Calculated properties

When the 10 O atoms (those within 4 Å of the defect) at interstitial H (charge -1; as H on metal; nearest metals Ga at 1.7 Å, Zn at 1.7 Å, Zn at 3.4 Å, In at 3.6 Å and Zn at 3.6 Å) in a-InGaZnO₄ at a low density of 4.75 g/cm³ is calculated with r2SCAN (remark: not checked against measurements; a learned potential made the glass; usually not the lowest form at this charge; without the cell's charged background, about 0.2 eV higher per unit of positive charge), the mean initial-state O 1s binding-energy shift (relative to the same atoms without the defect) is -0.35 eV.